Simulation summary

gas-phase dissociation WOCl4(NHMe2) → WCl4(NHMe2) + O by B2GP-PLYP-D3(BJ)//ωB97X-D3(BJ) (remark: not checked against measurements) => bond dissociation energy at 0 K 6.09 eV
hexagonal SiC [P6₃mc, No. 186], In_Si at the Si core of the basal-plane 30° Shockley partial dislocation, 4H polytype, Burgers vector 1/3⟨1-100⟩, line along ⟨11-20⟩, glide plane (0001), core structure: glide set, with its core atoms paired along the line, one defect per 12.3 Å of line by r2SCAN (remark: this method missed its lab check in Si) => Eb to the dislocation (q = -1, Eb > 0 attractive) 0.76 eV, Eb to the dislocation (q = 0, Eb > 0 attractive) 1.24 eV